Calculated properties

We ran GGA-PBE on MgZrN2 in R-3m and found that its volume per atom is 11.6 Å³/atom.
As measured, SnO2 (P42/mnm) has an electron affinity of 4.8 eV. When the (0001) surface of SnO2 in P3221 (8.4 Å film) is calculated with r²SCAN, the electron affinity is 5.34 eV.
We ran rev-vdW-DF2 on a substitutional Sb impurity at the Te site (SbTe) in Ga4TeSeS2 in P3m1 (1 out of 4) (remark: doubtful: the moment doesn't fit the electron count, so bands are partly filled on this k-mesh) and found that its calculated E_gap (HOMO-LUMO) is 0.000 eV.
Experiment gives bulk Si3N4 (c (cubic), Fd-3m) a band gap of 4.8 eV. When β-Si3N4 (0001) in P63/m (thickness t = 5.9 Å) is calculated with DFT-LDA, the calculated minimum direct energy gap is 2.267 eV.
When a neutral Ga-on-Fe antisite in Fe2Co3Ga in P4/mmm (24-atom cell) is calculated with GGA-PBEsol, the near-Fermi-level density of states (DOS, window half-width ≈ 0.4 eV) is 0.578 states/eV per atom, the spin polarisation in the vicinity of the Fermi level is -26.81 %, the net spin magnetisation per cell is 33.99 Bohr magnetons and the largest local magnetic moment (spin contribution) is 2.736 Bohr magnetons.
When AlCu (001) in C2/m (thickness t = 13.0 Å) is calculated with r²SCAN (remark: doubtful: it includes the strain energy of another functional's geometry), the surface energy is 1.11 J/m^2.
In experiments on ThSiO4 (I41/amd), the refractive index is 1.8 (thorite, at 589 nm). When thorite (ThSiO4) is calculated with GGA-PBEsol, the relative permittivity εr (electronic contribution, averaged over directions) is 3.781, the polarization-averaged long-wavelength refractive index is 1.944 and the optical birefringence (extraordinary minus ordinary) is 0.059.
When ordered Na0.25Li0.75H in Pm-3m is calculated with PW91, the formation energy referenced to the Fm-3m phases of LiH and NaH is 61.55 meV/atom.